Calculated properties

AlBiS$_2$ (P2/c)
functional: MS-B86bl
average DOS within approximately ±0.2 eV of the Fermi level: 0.118 states/eV per atom

V$_3$RuN (Pm-3m)
functional: DFT (r2SCAN)
volumetric mass density: 7.516 g/cm3
mean nearest-neighbour (NN) spacing: 2.110 Å
a-axis length: 3.897 Å
average of the 12 shortest interatomic distances from the Ru site: 2.756 Å